First-principles data

When Sr2PdAuAs2 (space group P-6m2) is calculated with PBEsol + spin-orbit coupling, the high-energy cut-off of the phonon spectrum is 28 meV.

When BaSn3 (space group P63/mmc) is calculated with PBEsol + spin-orbit coupling, the high-energy cut-off of the phonon spectrum is 17 meV.

We ran r²SCAN on CaPdSi (space group P21/c, no. 14) and found that its high-energy cut-off of the phonon spectrum is 47 meV.

When Zr2Nb2Rh (space group I4/mmm, no. 139) is calculated with r²SCAN, the high-energy cut-off of the phonon spectrum is 28 meV.

When BaPtGe (space group P213) is calculated with r²SCAN, the high-energy cut-off of the phonon spectrum is 29 meV.

We ran r²SCAN on LuAgSi (space group P-62m) and found that its high-energy cut-off of the phonon spectrum is 38 meV.

When YNiIn2 (space group Cmcm, no. 63) is calculated with r²SCAN, the high-energy cut-off of the phonon spectrum is 25 meV.

We ran r²SCAN on SrMg12 (space group I4/mmm, no. 139) and found that its high-energy cut-off of the phonon spectrum is 42 meV.

We ran PBEsol on HSE06 bands + spin-orbit coupling on positive charge carriers (holes) in CdZn7Se8 (space group F-43m, no. 216) and found that its high-energy cut-off of the phonon spectrum is 30 meV.

When Li2AgSn (space group F-43m) is calculated with r²SCAN, the high-energy cut-off of the phonon spectrum is 44 meV.

When SrPtGe (space group P213, no. 198) is calculated with PBEsol + spin-orbit coupling, the high-energy cut-off of the phonon spectrum is 32 meV.

When NiPdP (space group P-62m) is calculated with r²SCAN, the high-energy cut-off of the phonon spectrum is 45 meV.

When Ba3GaAlGe2 (space group Imm2, no. 44) is calculated with r²SCAN, the high-energy cut-off of the phonon spectrum is 40 meV.

When LaPd2Al2 (space group P4/nmm, no. 129) is calculated with r²SCAN, the high-energy cut-off of the phonon spectrum is 37 meV.

When anti-CdI2-type tantalum hemicarbide is calculated with r²SCAN, the high-energy cut-off of the phonon spectrum is 85 meV.

When DyRhIn5 (space group P4/mmm) is calculated with r²SCAN, the high-energy cut-off of the phonon spectrum is 24 meV.